First-principles data

formula & symmetry & case & functional & remark & result \\
\hline
gas-phase reaction Sn(OtBu)4 → Sn(OH)(OtBu)3 + Me2C=CH2 & - & - & ωB97M-V//PBE0-D3(BJ) & not checked against measurements & Δ‡H at 298 K (one step) 236.3 kJ/mol; Gibbs free energy of activation at 298 K and 1 bar (one step) 229 kJ/mol; Gibbs free energy of activation at 500 K and 1 bar (one step) 224 kJ/mol; Gibbs free energy of activation at 700 K and 1 bar (one step) 219 kJ/mol \\
wurtzite ZnO & - & Bi substitutional on Zn, q = +1, defect density 1×10²⁰ cm⁻³, RTA at 300 K, without phonon-carrier scattering & PBEsol (partly with r2SCAN force constants) + T-matrix and Boltzmann transport & the same calculation in r2SCAN missed its lab check on dopants that give free carriers; the defect's scattering is probably a little low & frequency up to which the spectral thermal conductivity integrates to 50% of κ$_{lat}$ 2.8 THz; cutoff phonon mean free path for 50% accumulation of κ$_{lat}$ 33 nm \\
RhSi & P213 & free-standing 1.06 nm diameter [100] nanowire, 32 atoms per repeat, as Rh16Si16 & PBEsol + non-self-consistent spin-orbit coupling on rescaled r2SCAN geometries & - & density of states at the Fermi level 0.320 states/(eV atom) \\
InGaZnO$_4$ in a low-density amorphous state at 5.24 g/cm³ & - & O atom (bonded to 3 In and 1 Zn; 2.92 Å from the defect) at interstitial H (charge -1; as H on metal; nearest metals Ga at 1.6 Å, Zn at 1.8 Å, Ga at 3.0 Å, Zn at 3.2 Å and Ga at 3.3 Å) & LAK on r2SCAN geometries & such values missed their lab check; a learned potential made the glass; usually not the lowest form at this charge & electric quadrupole coupling constant C_Q of the O-17 nucleus 1.66 MHz \\
α-quartz SiO$_2$ & P3$_2$21 & As–H defect pair (As$_\text{Si}$–H$_\text{i}$), total magnetization (μB): 0 for q = 0, 1 for q = -1 & r2SCAN & it has rearranged away from the named sites; one charge is never the lowest (negative U); one vibration describes it poorly; from an extrapolated curve; such barriers missed their lab check, and real ones can be far lower & E$_b$,n (classical, CC diagram, q = 0 before capture) 0.88 eV; nonradiative electron capture barrier in the Marcus approximation, charge state 0 before capture 0.53 eV; Marcus activation energy for hole capture by the defect in charge state -1 0.85 eV \\
4H-SiC & P63mc & C on Si's site, 4H polytype, charge 0, C3v symmetry, local vibrational mode: the highest of 3, mostly of atoms other than the defect's C, in a phonon gap & r2SCAN & its lab check passed, but had no case like this & ω$_{harm}$ 718 1/cm \\
Ru(0001), with a quarter layer of O in hcp hollows (2×2) & - & C atom (in C8H13Pt; bonded to 3 H and C) of the adsorbed product of the step Pt(MeCp)Me3 → Pt(MeCp)Me2* + Me*, coverage 0.99 per nm² & r2SCAN+rVV10 & the product may have lower forms & C-H bond distance 1.09 Å; r(C-C) 1.49 Å; height above the topmost non-hydrogen atom of the adsorbate-free surface 4.3 Å \\
the reaction CH3OH* + F* → CH3O* + HF* on Mo(110) & - & - & harmonic transition-state theory on r2SCAN+rVV10//rev-vdW-DF2 & the same calculation in rev-vdW-DF2 missed its lab check on barriers; a lower minimum lies just before the saddle & log10(k$_f$/s⁻¹) at 200 °C, per site at unit coverages 8.3; log10(k$_f$/s⁻¹) at 300 °C, per site at unit coverages 9.1; log10(k$_f$/s⁻¹) at 400 °C, per site at unit coverages 9.7 \\
free pair of neutral sulfur and lutetium atoms & - & lowest-energy electronic solution found & scalar-relativistic r2SCAN & - & splitting between the two lowest-energy electron configurations found (R = 1.1 Å) 0.16 eV; splitting between the two lowest-energy electron configurations found (R = 1.2 Å) 0.34 eV; splitting between the two lowest-energy electron configurations found (R = 1.3 Å) 0.28 eV; splitting between the two lowest-energy electron configurations found (R = 1.4 Å) 0.76 eV \\
Σ7 (111) twist grain boundary in fcc Cu & - & - & r2SCAN & - & radius of the largest empty sphere, measured to the nearest atom center 1.83 Å \\
first-order saddle point on the gas-phase ligand-exchange pathway from ReF$_6$ + Si$_2$H$_6$ to ReHF$_5$ + SiH$_3$SiH$_2$F & - & doublet reaction channel & ωB97X-D3(BJ) & - & modulus of the imaginary frequency ω‡ 202 1/cm; r(Re–Si) for the extra bond linking the two reactants 3.01 Å; Mayer bond order for the additional inter-reactant Re-Si bond 0.20; Hirshfeld fragment charge (first reactant) -0.16 e; net spin population (α − β) on the first reactant moiety 1.00 \\
BPSG (Si$_{28}$B$_6$P$_4$O$_{75}$ model, Si:B:P = 14:3:2) & - & reaction P-O + NH3 → P-NH2 + H-O of one molecule with one P-O bond, mean of representative bonds, n = 3 & r2SCAN+rVV10 & barely checked against measurements; the glass is a bond-switching model; probably about 0.2 eV too low, to judge by coupled cluster on molecules; at some sites a higher saddle may lie on the way; at some sites the H passes by way of another atom; at some sites it includes the molecule's move from another atom, where it may react more easily & transition-state energy above the molecule's lowest state beside the bond 2.06 eV \\
splitting of a free SnBr$_2$ molecule into neutral SnBr and Br fragments & - & - & r2SCAN-D4//ωB97X-D3(BJ) & not checked against measurements & BDE(0 K) 3.42 eV \\
bare (001) surface of C54-TiSi$_2$ & - & N atom (bonded to 2 H and N) of intact adsorbed N2H4, surface concentration Γ = 0.64 nm⁻² & RPBE ΔSCF on r2SCAN+rVV10 geometries & not checked against measurements; the thin slab distorts; the surface is metastable, as it has a lower form & ΔBE(N 1s) vs. N bonded to 2 H and N in N$_2$H$_4$(g) after adding Φ of the adsorbate-free surface -2.18 eV \\
dissociative (e,2e) reaction of gas-phase MgF(OH) leading to neutral Mg(OH) and the F⁺ ion & - & - & r2SCAN-D4//ωB97X-D3(BJ) & not checked against measurements & thermochemical onset at 0 K 23.43 eV \\
H$_2$SO$_4$-mediated In–As bond scission in the InAs model cluster In(OH)$_2$(H$_2$O)-AsH$_2$ in water & - & pathway with the new ligand coordinating to the metal first, 3 additional explicit waters, preformed etchant complex at 1 mol/L & ωB97M-V/C-PCM//B3LYP-D4 & this method missed its lab check; the change with temperature is unreliable; the metal has fewer neighbors than in many solids, so may react far more easily than its film; the metal may hold too few waters; ωB97M-V's barriers on metals are below measured ones & log₁₀(k$_{TST}$/s⁻¹) per bond (80 °C, [preassociated etchant] = 1 M) -3.2; log₁₀(k$_{TST}$/s⁻¹) per bond (160 °C, [preassociated etchant] = 1 M) -0.3 \\